DFT results

Task: estimate the PET-OMat-S (machine-learned potential) result for Hf$_{2}$TiGe$_{2}$ (P4/mbm, #127) (remark: without LO-TO splitting).
Answer: top optical phonon 271 cm-1

Task: estimate the hybrid DFT (HSE06) result for KTaN2 (Fd-3m).
Answer: energy of formation -0.90 eV/atom

Task: estimate the DFT (r2SCAN) result for LiZr4In (Cmmm).
Answer: energy of formation -0.12 eV/atom

Q: What does PET-OMat-S (machine-learned potential) give for HfZr$_{2}$Ru$_{4}$Ge$_{4}$ (Immm, #71) (remark: without LO-TO splitting)?
A: The top optical phonon is 296 cm-1.

Task: estimate the r2SCAN+D3(BJ) result for In3Ga5Se5S3 (P3m1) (at 1 GPa).
Answer: mean electron mass 0.16 m_e

Q: What does r2SCAN+rVV10 give for Ge$_{8}$SiC$_{7}$ (P3m1, #156) (+1.6% (0001) biaxial strain)?
A: The lattice constant a is 2.969 Å, the lattice constant c is 29.44 Å, the density is 5.122 g/cm³, the mean distance to the nearest neighbour is 1.896 Å, the shortest distance from C to its first shell of neighbours is 1.569 Å and the longest distance from C to its first shell of neighbours is 1.975 Å.

Task: estimate the hybrid DFT (HSE06) result for Zn$_{2}$In$_{2}$As$_{2}$SeS (Pm, #6) (applied [100]–[010] shear of +2.25%).
Answer: onset of strong absorption (10 per μm) 2.726 eV, reflectance at 589 nm 25.85 %, refractive index at 589 nm 3.056, extinction coefficient at 589 nm 0.185, refractive index at 193 nm 1.941 and extinction coefficient at 193 nm 2.344

Q: What does DFT (PBEsol) give for Hg2Sn2AsSb3 (P1)?
A: The density of states within about 0.4 eV of the Fermi level is 0.126 states/eV per atom.

Q: What does GAM give for Ru$_{6}$CoCu (Pm$\bar{3}$, #200) (at the lattice parameters of Ru$_{6}$CoAg) (remark: doubtful)?
A: The net moment is 0.72 μB/atom.

Task: estimate the hybrid DFT (HSE06) result for ZnPb$_{3}$Se$_{2}$Te$_{2}$ (R3m, #160).
Answer: density 7.562 g/cm³, mean distance to the nearest neighbour 2.905 Å, lattice constant a 4.341 Å, lattice constant c 44.40 Å and mean distance from the Zn site to its 6 nearest neighbours 2.956 Å

Task: estimate the hybrid DFT (HSE06) result for TlAlO$_{2}$ (Ima2, #46).
Answer: calculated smallest direct gap 3.818 eV

Q: What does r2SCAN-L give for AlIn$_{2}$N$_{2}$P (P3m1, #156)?
A: The density of states within about 0.2 eV of the Fermi level is 0.112 states/eV per atom.

Q: What does TM give for Ta$_{2}$SnO$_{6}$ (C2/m, #12)?
A: The hole mass (harmonic mean over directions) is 1.685 m_e.

Q: What does DFT (PBEsol) give for NbRh$_{5}$ (Cmmm, #65) (-1.6% (010) biaxial strain)?
A: The density of states within about 0.2 eV of the Fermi level is 0.818 states/eV per atom, the energy relative to the unstrained cell is 11.12 meV/atom and the mean in-plane stress, positive in tension is -7.790 GPa.

Task: estimate the PBEsol+SOC result for MnBiO$_{4}$ (I4$_{1}$/amd, #141) (ferromagnetic alignment).
Answer: largest spin moment on one atom 1.665 μB and largest orbital moment on one atom, in size 0.048 μB

Task: estimate the DFT (PBEsol) result for BaCdBiF (P4/nmm, #129) (at the lattice parameters of BaMgBiF).
Answer: calculated band gap 0.18 eV